{"formula": "TaMoSe₄", "case": "two-dimensional crystal, ε_biax = -1.2% in plane", "xc": "PBEsol", "mean nearest-neighbour (NN) spacing [angstrom]": 2.539, "thickness between the outermost atoms [angstrom]": 3.374, "shortest Ta–X distance (X in the first shell) [angstrom]": 2.555, "maximum distance from Ta to its first-shell neighbors [angstrom]": 2.560}
{"formula": "HgCdS2", "sg": "P4/mmm", "case": "on the lattice of HgZnS2", "xc": "PBEsol", "mean nearest-neighbour (NN) spacing [angstrom]": 2.627, "⟨dNN⟩ (Cd site, 6-fold coordination) [angstrom]": 2.637}
{"formula": "RuNiGe₂", "sg": "Pmn2₁", "case": "under biaxial strain of -3% in the (010) plane, other dimensions fixed", "xc": "r2SCAN", "mean nearest-neighbour (NN) spacing [angstrom]": 2.362, "shortest Ni–X distance (X in the first shell) [angstrom]": 2.369, "maximum distance from Ni to its first-shell neighbors [angstrom]": 2.519}
{"formula": "In₄AlGaSb₆", "sg": "P3m1", "case": "under biaxial strain of -2.4% in the (0001) plane, other dimensions fixed", "xc": "PBE", "mean nearest-neighbour (NN) spacing [angstrom]": 2.741, "shortest Ga–X distance (X in the first shell) [angstrom]": 2.671, "maximum distance from Ga to its first-shell neighbors [angstrom]": 2.719}
{"formula": "LaNbO4", "sg": "P-4m2", "case": "on the lattice of LuNbO4", "xc": "PBE", "mean nearest-neighbour (NN) spacing [angstrom]": 2.140, "⟨dNN⟩ (La site, 4-fold coordination) [angstrom]": 2.268}
{"formula": "NbCoAl", "sg": "Amm2", "case": "ε = +1% along [010], all other strain components zero", "xc": "PBEsol", "mean nearest-neighbour (NN) spacing [angstrom]": 2.484, "shortest Nb–X distance (X in the first shell) [angstrom]": 2.668, "maximum distance from Nb to its first-shell neighbors [angstrom]": 3.271}
{"formula": "Mg3ZnO4", "sg": "Pm-3m", "case": "+2% biaxial strain in the (001) plane, other dimensions held", "xc": "PBE", "mean nearest-neighbour (NN) spacing [angstrom]": 2.136, "shortest O–X distance (X in the first shell) [angstrom]": 2.136, "maximum distance from O to its first-shell neighbors [angstrom]": 2.179}
{"formula": "VTaCSi", "sg": "R3m", "case": "under biaxial strain of +2.4% in the (0001) plane, other dimensions fixed", "xc": "PBE", "mean nearest-neighbour (NN) spacing [angstrom]": 2.262, "shortest Ta–X distance (X in the first shell) [angstrom]": 2.190, "maximum distance from Ta to its first-shell neighbors [angstrom]": 2.190}
{"formula": "WTi₃Si₂Ge₂", "sg": "Pm", "case": "under biaxial strain of -3.6% in the (001) plane, other dimensions fixed", "xc": "r2SCAN", "mean nearest-neighbour (NN) spacing [angstrom]": 2.602, "shortest Ti–X distance (X in the first shell) [angstrom]": 2.603, "maximum distance from Ti to its first-shell neighbors [angstrom]": 2.946}
{"formula": "CuCoNi₂Al₄", "sg": "Pmmm", "case": "ε = +2% along [010], all other strain components zero", "xc": "PBEsol", "mean nearest-neighbour (NN) spacing [angstrom]": 2.490, "shortest Cu–X distance (X in the first shell) [angstrom]": 2.541, "maximum distance from Cu to its first-shell neighbors [angstrom]": 2.541}
{"formula": "BiAs₃Se₃Te₃", "case": "two-dimensional crystal", "xc": "r2SCAN", "mean nearest-neighbour (NN) spacing [angstrom]": 2.680, "thickness between the outermost atoms [angstrom]": 7.160, "a-axis lattice constant [angstrom]": 3.974, "unit-cell parameter b [angstrom]": 7.002, "⟨dNN⟩ (As site, 6-fold coordination) [angstrom]": 2.886}
{"formula": "NiZnSb", "sg": "F-43m", "case": "on the lattice of NiMnSb", "xc": "PBEsol", "mean nearest-neighbour (NN) spacing [angstrom]": 2.518, "⟨dNN⟩ (Zn site, 4-fold coordination) [angstrom]": 2.518}
{"formula": "SnBiSbTe₄", "case": "two-dimensional crystal, ε_biax = +1.5% in plane", "xc": "PBEsol", "mean nearest-neighbour (NN) spacing [angstrom]": 3.074, "thickness between the outermost atoms [angstrom]": 10.92, "shortest Bi–X distance (X in the first shell) [angstrom]": 3.049, "maximum distance from Bi to its first-shell neighbors [angstrom]": 3.247}
{"formula": "Mn₆AgZnN₂", "sg": "P4/mmm", "case": "ε = +3% along [110], all other strain components zero", "xc": "LDA", "mean nearest-neighbour (NN) spacing [angstrom]": 2.030, "shortest Mn–X distance (X in the first shell) [angstrom]": 1.870, "maximum distance from Mn to its first-shell neighbors [angstrom]": 1.906}
{"formula": "ordered Zr₀.₅Ti₀.₅Si₂", "sg": "F222", "case": "shear strain of +1.5% between the [100] and [010] directions", "xc": "PBEsol", "mean nearest-neighbour (NN) spacing [angstrom]": 2.585, "shortest Si–X distance (X in the first shell) [angstrom]": 2.569, "maximum distance from Si to its first-shell neighbors [angstrom]": 3.301}
{"formula": "ordered Ba₀.₅Sr₀.₅TiO₃", "sg": "Cmmm", "case": "fixed BaSrHf₂O₆ cell", "xc": "PBE", "mean nearest-neighbour (NN) spacing [angstrom]": 2.254, "⟨dNN⟩ (Ti site, 6-fold coordination) [angstrom]": 2.086}